DFT results

| compound | system | method | remark | shortest bond from adsorbate N to surface Zn [Å] | shortest bond from adsorbate Ta to surface O [Å] | largest change in tantalum-nitrogen bond length on adsorption [Å] | largest change in carbon-nitrogen bond length on adsorption [Å] | largest change in carbon-hydrogen bond length on adsorption [Å] |
|---|---|---|---|---|---|---|---|---|
| Ta(NMe2)5 adsorbed on hydroxylated wurtzite ZnO(0001), with 5.6 bridging OH per nm² | coverage 0.92 per nm², intact | r2SCAN+rVV10 | the slab has an unscreened polarization field; a bond of the surface opens | 2.06 | 2.05 | 0.324 | 0.027 | -0.018 |